Formula; Symmetry; Case; Theory; Remark; Result
clean Si(001)-(2×1) surface with Ge as the topmost atomic layer; -; reaction Sn (adatom) + Ge (top layer) → Sn (top layer) + Ge (adatom) (incorporation of an adatom), cell cross-section 2.36 nm² parallel to the surface; rev-vdW-DF2//r²SCAN+rVV10; not checked against measurements; incorporation energy ΔE (exothermic negative) 0.20 eV
SiF2I2 adsorbed on Si-terminated Mo5Si3(110); -; -; rev-vdW-DF2; -; "change in zero-point energy upon adsorption 0.01 eV; total net Bader charge summed over the adsorbate atoms -0.03 e; Δφ on adsorption at 1.01 nm² per adsorbate -0.39 eV; highest harmonic vibrational frequency of the adsorbate 902 1/cm"
the reaction Si2H6* → SiH3SiH2* + H* on Si-terminated C54-TiSi2(111); -; -; harmonic transition-state theory on RPBE//rev-vdW-DF2; the reactant is unbound in this method, so this means little; "log10 k_fwd (s⁻¹) at 200 °C 12.3; log10 k_fwd (s⁻¹) at 300 °C 12.3; log10 k_fwd (s⁻¹) at 400 °C 12.3"
unsupported slab model of β-Ga₂O₃(001) built from 6 cation layers of the C2/m crystal; -; Miller indices referred to a 12.2 × 3.0 × 5.8 Å cell, 2×1 surface cell, 4 HF adsorbed per 37 Å² cell on each surface; r²SCAN+rVV10; not checked against measurements; "avg. bond length of surface F (bound to 1 cation) 1.76 Å; ⟨q_Bader⟩ for surface F coordinated by 1 cation -0.72 e; mean d(M–F_2c) at the surface 1.93 Å; mean net Bader charge of surface F coordinated to 2 metal atoms -0.74 e; avg. Bader charge of surface FH (no cation bonds) -0.05 e; mean d(M–O_3c) at the surface 1.87 Å"
W + Hg system (two neutral atoms in free space); -; lowest electronic state found, classical scattering, repulsive part of the potential, vs. center-of-mass energy; scalar-relativistic ωB97M-V; not checked against measurements; "elastic momentum-transfer cross section Qm at 100 eV 5.75 Å²; elastic momentum-transfer cross section Qm at 300 eV 3.77 Å²; elastic momentum-transfer cross section Qm at 1000 eV 2.25 Å²; elastic momentum-transfer cross section Qm at 3000 eV 1.32 Å²"
gas-phase ligand-exchange reaction NbBr₅ + Si₂H₆ → NbHBr₄ + SiH₃SiH₂Br; -; -; ωB97X-D3(BJ); -; "d(Nb–H) of the new bond in the first product 1.69 Å; Nb-H Mayer BO (bond formed, product 1) 0.94; Hirshfeld charge of Nb in the first product 0.59 e; length of the newly formed Si–Br bond in the second product 2.23 Å; Si-Br Mayer BO (bond formed, product 2) 1.11; Hirshfeld partial charge on Si at the reaction center of the second product 0.22 e"
F on O's site in amorphous Ga-Zn oxide (Ga:Zn = 5:1); -; at an O site originally bonded to Ga at 1.81 Å, Ga at 1.84 Å, Zn at 2.08 Å; r²SCAN; "a learned potential made the glass; not checked against measurements; one site in one model"; trap depth Ec − Et (1+/1−) -0.34 eV
Zn(C2H5)(dmap) adsorbed on Cu(111); -; dmap: 1-dimethylamino-2-propoxide; detailed balance with unit sticking on rev-vdW-DF2; this method missed its lab check on binding energies; "base-10 logarithm of the desorption rate constant in s⁻¹ at 200 °C 2.4; base-10 logarithm of the desorption rate constant in s⁻¹ at 300 °C 5.1; base-10 logarithm of the desorption rate constant in s⁻¹ at 400 °C 6.9"
HCl* → Cl* + H* on N-precovered Mo(110) (8.0 N/nm²); -; 1.12 nm² of surface per periodic cell; optB88-vdW//rev-vdW-DF2; the same calculation in rev-vdW-DF2 missed its lab check on clean surfaces' barriers; reverse barrier height, Eb,rev, from products at infinite separation on the surface 1.66 eV
wurtzite AlN with Ga on 8.33% of the cation sites; -; stress-free, one quasi-random Al44Ga4N48 cell, single domain; r²SCAN+rVV10; -; "clamped-ion piezoelectric constant e33 -0.48 C/m²; internal-strain contribution to the piezoelectric constant e33 1.89 C/m²; clamped-ion elastic stiffness C33 475 GPa"
vacant surface lattice site on (111)-oriented fcc Rh; -; ideal bulk termination; RPBE; the same calculation in r2SCAN missed its lab check on pure metals' adatoms; "migration energy 1.35 eV; activation energy of diffusion, formation plus migration 2.46 eV"
appearance of H⁺ from gaseous SiH₂(NSi₂H₆) under electron impact (co-products: SiH(NSi₂H₆) + 2 e⁻); -; -; CCSD(T)//ωB97X-D3(BJ); not checked against measurements; thermodynamic energy threshold E_thr at 0 K 15.90 eV
amorphous gallium zinc oxide with an atomic Ga:Zn ratio of 2:1; -; "H atom (neighbours Zn at 1.77 Å (which has 4 O), Ga at 1.95 Å (4 O); nearest O at 2.10 and 2.25 Å) with the most spin in its sphere at an O vacancy holding two H (charge +1; as two H on metals; the missing O was bonded to 2 Ga and 2 Zn; nearest metals Ga at 2.2 Å, Zn at 2.4 Å, Ga at 2.4 Å, Zn at 2.6 Å and Ga at 3.6 Å)"; HSE06 on r²SCAN geometries; "a learned potential made the glass; this form is never the stable one in HSE06"; site-projected s spin magnetisation (PAW sphere) 0.245 electrons
amorphous Al₂O₃ film surface with an areal OH density of 7.2/nm²; -; "reaction O-H* + Hf(NMe2)4 → O-Hf(NMe2)3* + HNMe2 (Hf(NMe2)4 = tetrakis(dimethylamido)hafnium) at a full inhibitor layer of acetic acid (bound by AcOH + OH* → C2H3O2* + H2O; 5.4 per nm²), less one molecule per cell,, supercell area 1.11 nm², p_gas = 10 Pa"; transition-state theory on optB88-vdW//r²SCAN+rVV10; "not checked against measurements; from a constrained structure, not a true saddle; one patch of a glass that a learned potential made; the reference layer relaxed to a lower form; the slab has a lower form; with estimated vibrations"; log10 of the rate constant from the adsorbed state in s⁻¹ at 250 °C -8.5
Cu₂ScAl; Fm3̄m, no. 225; (110) single crystal, in-plane transport perpendicular to [11̄0], fully diffuse surface scattering (p = 0); r²SCAN + a Boltzmann size-effect model; "not checked against measurements; its bulk resistivity comes from a calculation that missed its lab check"; "ρ(295 K) of a square wire, w = h = 5 nm 26.6 uOhm cm; ρ(295 K) of a square wire, w = h = 10 nm 20.1 uOhm cm; ρ(295 K) of a square wire, w = h = 20 nm 16.7 uOhm cm"
gaseous RuF(CO)4; -; name: tetracarbonylfluororuthenium; ωB97X-D3(BJ); -; "lowest spin population on any one carbonyl ligand from Hirshfeld analysis 0.04; highest Hirshfeld spin population on one carbonyl ligand 0.10"